Simulation summary

HSE06 hybrid DFT gives a (10$\bar{1}$0)-oriented delafossite RhPdO$_2$ surface (5.2 Å thick film) a work function of 5.16 eV. TM predicts that a (110) surface slab of NiAu$_2$Zn (~8 Å thick, outermost Au replaced by Ag) has a work function of 4.53 eV. r2SCAN meta-GGA predicts that a Ra atom occupying a La lattice site ($\mathrm{Ra_{La}}$) in a sheet of LaTlI (substituted fraction x = 1/8) has a work function of 4.28 eV. DFT (PBEsol) predicts that a (11$\bar{2}$0) surface slab of RhCo$_3$Pt (film thickness ~8 Å) has a work function of 4.76 eV. MS-PBEl gives a (110)-oriented Hf$_2$ZnIn surface (P4/mmm, tetragonal) (8.5 Å thick film) a work function of 3.83 eV. DFT (PBEsol) gives a (001) surface slab of Pd$_4$Ni (≈9-Å-thick layer, film plane {100} in the underlying cubic frame, outermost Pd exchanged for Li) a work function of 2.99 eV. r2SCAN+SOC gives a (010)-oriented BaRu$_2$Ge$_2$ surface (Fddd, orthorhombic) (15.7 Å thick film) a work function of 3.84 eV. DFT (PBEsol) gives the (10-10) surface of MgAu2Ga (P63/mmc) (11.4 Å film) a work function of 4.26 eV. rVV10+SOC predicts that a (010)-oriented Fe$_2$Pt$_3$Al surface (Cmmm, orthorhombic) (5.8 Å thick film) has a work function of 5.09 eV. r2SCAN meta-GGA predicts that a (11$\bar{2}$0)-oriented Co$_2$AgCu surface (R3m, rhombohedral) (3.9 Å thick film) has a work function of 4.25 eV. r2SCAN+SOC gives a (10$\bar{1}$0)-oriented Sc$_6$PtTe$_2$ surface (P$\bar{6}$2m, hexagonal) (20.1 Å thick film) a work function of 3.33 eV. DFT (PBEsol) predicts that a (100)-oriented FeRh$_2$Pt surface (I$\bar{4}$m2, tetragonal) (5.7 Å thick film) has a work function of 5.05 eV. HSE06 hybrid DFT gives a (10$\bar{1}$0)-oriented Sc$_3$Rh$_4$Cu surface (R$\bar{3}$m, rhombohedral) (5.1 Å thick film) a work function of 3.70 eV. r2SCAN meta-GGA predicts that a (11$\bar{2}$0)-oriented LaYSeS surface (R3m, rhombohedral) (16.1 Å thick film) has a work function of 2.42 eV. GAM predicts that a (110)-oriented TiNbRu$_2$ surface (P4/mmm, tetragonal) (10.8 Å thick film) has a work function of 4.21 eV. HSEsol predicts that a (10$\bar{1}$0)-oriented HfIrIn surface (P$\bar{6}$2m, hexagonal) (15.5 Å thick film) has a work function of 4.31 eV. DFT (PBEsol) predicts that a (001)-oriented Ta$_6$W$_5$Al surface (Immm, orthorhombic) (6.8 Å thick film) has a work function of 5.04 eV. EV93 predicts that a (110)-oriented RhNiCuGa surface (F$\bar{4}$3m, cubic) (10.2 Å thick film) has a work function of 4.22 eV. r2SCAN meta-GGA predicts that the (100) surface of PdPtGe (P4/nmm) (9.6 Å film) has a work function of 4.89 eV. DFT (PBEsol) gives a (001) surface slab of Fe$_4$Zn$_3$ (thickness ≈ 10 Å, indexed as {100} in the underlying cubic cell) a work function of 3.96 eV. DFT (PBEsol) predicts that a (101)-oriented Al$_8$Si surface (I4/mmm, tetragonal) (10.8 Å thick film) has a work function of 4.26 eV. r2SCAN+rVV10 predicts that a (110)-oriented Ba$_2$Al surface (C2/m, monoclinic) (8.8 Å thick film) (remark: doubtful: a label or description may not fit the structure that was computed) has a work function of 2.32 eV. r2SCAN meta-GGA gives a (10$\bar{1}$1)-oriented Pt$_2$Ag surface (P$\bar{3}$m1, trigonal) (13.6 Å thick film) a work function of 5.15 eV. HSE12s gives a (110)-oriented SrAg$_2$Al$_2$ surface (P4/nmm, tetragonal) (6.6 Å thick film) a work function of 3.48 eV. r2SCAN meta-GGA predicts that a (11$\bar{2}$0)-oriented La$_3$P$_2$ surface (R$\bar{3}$m, rhombohedral) (4.1 Å thick film) has a work function of 2.25 eV. HSE06 hybrid DFT predicts that a (010)-oriented Sc$_3$Te$_2$S$_2$ surface (C2/m, monoclinic) (9.4 Å thick film) has a work function of 3.89 eV. HISS gives the (0001) surface of CaIn2Bi2 (P63/mmc) (9.2 Å film) a work function of 4.02 eV. DFT (PBEsol) gives a (010) surface slab of Ca$_3$PdCu (slab thickness of about 8 Å, indexed in the ordered cell, Ca atoms nearest the surface replaced with Ba) a work function of 2.52 eV. r2SCAN meta-GGA gives a (11$\bar{2}$0)-oriented Ti$_3$VC$_2$Sb$_2$ surface (P3m1, trigonal) (6.4 Å thick film) a work function of 4.07 eV. HISS gives a (110)-oriented FeRhPdZn surface (F$\bar{4}$3m, cubic) (8.4 Å thick film) a work function of 4.46 eV. r2SCAN+SOC gives a (111)-oriented RhPt$_3$ surface (Pm$\bar{3}$m, cubic) (6.7 Å thick film) a work function of 5.61 eV. SG4 gives a (0001)-oriented Ni$_3$Ge$_2$ surface (R$\bar{3}$m, rhombohedral) (12.2 Å thick film) a work function of 4.62 eV.